Simulation summary

- LaKSeTe in R3m, at the lattice parameters of LaTlSeTe: PBEsol G_VRH 19.18 GPa, Young's modulus (Voigt–Reuss–Hill average) 48.64 GPa, elastic stiffness constant C11 66.65 GPa, elastic stiffness constant C12 21.20 GPa, elastic stiffness constant C13 23.76 GPa
- PdNb₂S₆ in C2/m, uniaxial [010] strain of -1%: r2SCAN+D3(BJ) N(E) within ~0.2 eV of E_F 0.157 states/eV per atom, E_strain 1.047 meV per atom, uniaxial stress (tension positive) -1.711 GPa